C54 TiSi$_2$ (131) twin boundary with interstitial fluorine, 1.37 solute atoms nm⁻², cell setting with a shortest and c longest by RPBE (remark: not checked against measurements) → minimum E$_{seg}$ with respect to an equivalent bulk TiSi$_2$ site (negative if bound) -0.98 eV
surface reaction Al(CH$_3$)$_2$ClF(ads) + TiF$_3$(ads) → Ti(CH$_3$)F$_3$(ads) + Al(CH$_3$)ClF(ads) on Al-terminated Al$_3$Ti(110) by harmonic transition-state theory on RPBE//rev-vdW-DF2 → log10 of the site-normalized backward rate constant in s⁻¹ at unit coverages, 300 °C -1.8
amorphous In-Ga-Zn-O (In:Ga:Zn = 2:1:2), Zn atom (bonded to 4 O; 3.03 Å from the defect) at an O vacancy holding two H (charge 0; as two H on metals; the missing O was bonded to 1 In, 1 Ga and 2 Zn; nearest metals Zn at 2.0 Å, Zn at 2.0 Å, Ga at 2.5 Å, In at 2.8 Å and Zn at 3.1 Å) by LAK on r²SCAN geometries (remark: such values missed their lab check; a learned potential made the glass; includes a lasting rearrangement of the glass) → ⁶⁷Zn quadrupole coupling constant (C_Q) -20.0 MHz
bilayer of H-WSTe (S-W-Te from the bottom) on MoSe2 in AbA AcA stacking, stacking order: bottom → top, anions: uppercase, in-plane lattices: strained to match by optB86b-vdW (remark: not checked against measurements; sensitive to the choice of valence shells) → energy difference ΔE with respect to the AbA BaB stacking order 72.29 meV per unit cell, interlayer gap Δz between the interfacial atomic planes 3.664 Å